a-InGaZnO₄ obtained at a quenching rate of 270 K ps⁻¹, In atom (with a share of the trapped electrons; neighbours O at 2.11, 2.14, 2.16 and 2.19 Å; nearest metal In at 2.85 Å; 4.11 Å from the defect) at interstitial H (charge -1; as a hydroxyl; nearest metals Ga at 2.2 Å, In at 2.6 Å, In at 2.6 Å, Zn at 2.9 Å and In at 3.4 Å) | r2SCAN (remark: not checked against measurements; a learned potential made the glass; it may ionize in a larger cell; metals trap two of the electrons, and in HSE06 such forms are almost never as stable as charge +1; without the cell's charged background, about 0.2 eV higher per unit of positive charge; with the core hole its sign may differ) | In 1s binding energy shift without final-state effects, relative to the In average in the defect-free film: 0.28 eV | initial-state ΔBE(In 1s) vs. the same atom without the defect: 0.22 eV